We ran DFT-HSE06 on a scandium–manganese defect pair (ScGa–MnGa) in GaN (charge 0, spin 2, about Cs symmetry, nucleus: Ga with 4 N at 1.93 to 1.96 Å, 3.22 Å from the atom with the most spin, mean of 2 alike) and found that its ⁶⁹Ga quadrupole coupling constant is -7.07 MHz, its electric field gradient asymmetry parameter is 0.25, its Voronoi spin population of the atom is 0.011 electrons, its s-orbital spin population in the atom's PAW sphere is 0.004 electrons, its atomic p spin population ρp (PAW sphere) is 0.009 electrons and its d contribution to the site's PAW-sphere spin magnetisation is 0.001 electrons.